{"compound": "interstitial N in the Mo(110) subsurface", "system": "1.8 × 10¹⁴ N atoms/cm², most stable position in the 2.15–4.3 Å depth range", "method": "rev-vdW-DF2", "Δr_max (host atoms) [Å]": 0.51, "host-lattice strain energy [eV]": 1.51}
{"compound": "gaseous Nb(SH)2", "system": "name: bis(sulfanyl)niobium", "method": "ωB97X-D3(BJ)", "Nb Hirshfeld charge [e]": 0.38, "Hirshfeld charge on each SH ligand [e]": -0.19, "Hirshfeld spin on Nb": 2.88, "Hirshfeld spin population on each sulfanyl ligand": 0.06}
{"compound": "gaseous PdOF", "system": "name: fluorooxopalladium", "method": "PBE0-D3(BJ)//ωB97X-D3(BJ)", "remark": "not checked against measurements", "ionization energy without geometry relaxation [eV]": 11.12, "AIE [eV]": 11.01, "E(neutral) − E(anion) with both at the neutral equilibrium geometry [eV]": 2.84, "adiabatic electron affinity EA_ad [eV]": 2.90, "anion VDE [eV]": 3.00}
{"compound": "amorphous InGaZnO4 (cooled at 270 K/ps)", "system": "O atom (bonded to 1 In, 1 Ga and 1 Zn; 3.31 Å from the defect) at interstitial H (charge -1; as H on metal; nearest metals Ga at 1.6 Å, Ga at 2.0 Å, In at 2.6 Å, Zn at 3.5 Å and Zn at 3.5 Å)", "method": "r2SCAN", "remark": "such values missed their lab check; a learned potential made the glass; usually not the lowest form at this charge", "¹⁷O C_Q [MHz]": -4.30, "electric field gradient asymmetry parameter": 0.67}
{"compound": "a-HfO2 with an OH site density of 6.7 sites/nm²", "system": "reaction [C5H7O2]* + Ru(EtCp)2 → EtCp* + [C5H7O2]Ru(EtCp)* (Ru(EtCp)2 = bis(ethylcyclopentadienyl)ruthenium) at a full inhibitor layer of acetylacetone (enol) (bound by Hacac + OH* → C5H7O2* + H2O; 3.3 per nm²), 1.19 nm² surface unit cell, gas-phase pressure of 10 Pa", "method": "transition-state theory on ωB97M-V//r2SCAN+rVV10", "remark": "not checked against measurements; crowded by its periodic images; from a constrained structure, not a true saddle; one patch of a glass that a learned potential made; with estimated vibrations", "base-10 logarithm of the unimolecular rate constant from the adsorbed state in s⁻¹ at 250 °C": -34.8}
{"compound": "β-Si3N4", "system": "H in an interstitial position paired with H in an interstitial position, most stable geometry for each charge state", "method": "r2SCAN", "remark": "not checked against measurements", "lowest principal elastic dipole moment at charge 0 (positive sign: defect expands the lattice) [eV]": -0.8, "second-largest principal component of the elastic dipole tensor for charge state 0 (positive if the defect expands the lattice) [eV]": 3.0, "largest principal value of the elastic dipole tensor in charge state 0 (positive for lattice expansion) [eV]": 3.0}
{"compound": "the gas-phase ion-pair formation e⁻ + EtPO3H2 → CH2P(O)(OH)2⁻ + CH3⁺ + e⁻", "system": "parent molecule: ethylphosphonic acid", "method": "r2SCAN-D4//ωB97X-D3(BJ)", "remark": "not checked against measurements", "thermodynamic threshold (T = 0 K) [eV]": 11.97}
{"compound": "bond scission of adsorbed CH3C(CH2)(O)C(CH2)CH2 that gives CH3C(CH2)(O)C(CH)CH2* and H* on ruthenium (10-11)", "method": "rev-vdW-DF2", "C-H separation at the saddle point for the dissociating bond [Å]": 1.65, "TS imaginary mode frequency with a frozen slab (absolute value) [cm⁻¹]": 874, "Bader charge on the adsorbate in the transition state (net) [e]": -1.13, "zero-point energy correction to the forward activation energy [eV]": -0.12}
{"compound": "Si(100)-(2×1), with one NH2 and one H on each dimer, and every NH2 on the same side of the row", "system": "Cl atom (bonded to Zr; one of 4 alike) of intact adsorbed ZrCl4, coverage 0.85 per nm²", "method": "PBEsol ΔSCF on r2SCAN+rVV10 geometries", "remark": "its lab check passed, but had no case like this", "Cl 2p3/2 binding energy (referenced to the vacuum level of the adsorbate-free surface, calibrated to one measured line) [eV]": 202.68}
{"compound": "(0001)-oriented α-Al2O3 with its surface hydroxylated to 15.3 bridging OH per nm²", "system": "surface O atom (bonded to H and 2 Al, and to Ru of the adsorbate; donating 2 H bonds to O; 0.1 Å above the adsorbate-free surface's top heavy atom) beside the adsorbed product of the step Ru(dmbd)(CO)3 → Ru(dmbd)(CO)2* + CO (dmbd = 2,3-dimethylbutadiene), adsorbate coverage of 0.73 per nm²", "method": "PBEsol ΔSCF on r2SCAN+rVV10 geometries", "remark": "its lab check passed, but had no case like this; the product may have lower forms", "O 1s binding energy (referenced to the vacuum level of the adsorbate-free surface, calibrated to one measured line) [eV]": 535.74, "O 1s BE shift from the substrate signal [eV]": 1.40}
{"compound": "gas-phase reaction ZnHMe → ZnH + Me", "method": "CCSD(T)//PBE0-D3(BJ)", "remark": "the same calculation in ωB97M-V missed its lab check", "reaction enthalpy for bond cleavage at 298 K [kJ/mol]": 322.1}
{"compound": "amorphous 2:2:1 indium-gallium-zinc oxide", "system": "O atom (bonded to 3 In and 1 Zn; 2.64 Å from the defect) at interstitial H (charge -1; as H on metal; nearest metals Zn at 1.6 Å, In at 2.1 Å, Ga at 2.7 Å, In at 2.8 Å and In at 3.3 Å)", "method": "r2SCAN", "remark": "not checked against measurements; a learned potential made the glass; usually not the lowest form at this charge; includes a lasting rearrangement of the glass; without the cell's charged background, about 0.2 eV higher per unit of positive charge; with the core hole its sign may differ", "O 1s binding energy shift in the initial-state approximation, relative to the O mean in the pristine film [eV]": 0.13, "initial-state O 1s core-level shift (CLS) from the same atom's binding energy in the pristine structure [eV]": -0.03}